Simulation summary

optB88-vdW//rev-vdW-DF2 run on decomposition of adsorbed TiI4 to adsorbed TiI3 and adsorbed I on silicon-terminated C54 TiSi2(111) with 17.6 preadsorbed titanium atoms per square nanometer, 1.36 nm² cell (remark: the same calculation in rev-vdW-DF2 missed its lab check on clean surfaces' barriers; an adsorbed state may be short-lived; it may split as it lands) finished: activation energy from the adsorbed reactant = 0.11 eV
HISS run on quartz (SiO2) [P3_221], (As_Si–H_i) defect complex, net spin 0 μB at charge +2 and 1 μB at charge +1 (remark: it has rearranged away from the named sites; one charge is never the lowest (negative U); the pair isn't bound at some charges) finished: ΔQ in the one-dimensional configuration coordinate diagram (+2/+1) = 5.60 amu^½ Å, largest shift in atomic position between the relaxed +2 and +1 charge states = 0.80 Å
r2SCAN+rVV10 run on Si2H6 on the rutile SnO2 (110) surface, bare, coverage 0.78 per nm², reacted: split into 2 × SiH3 (on O), 1 Si-Si bond opened (remark: not checked against measurements; electrons probably enter the slab's conduction band, so it's sensitive to the cell and method; depends on the slab's thickness; other products may be lower) finished: reactive chemisorption energy, gas-phase reference (negative = exothermic) = -3.94 eV
HSE06 (relaxed in HSE06) + transition-state theory with r2SCAN prefactors run on interstitial H in amorphous Ga2O3 (remark: a learned potential made the glass; the activation energy is too high, to judge by measurements) finished: standard deviation over samples of the activation energy of the defect's diffusivity at charge +1, 100 to 400 °C = 0.15 eV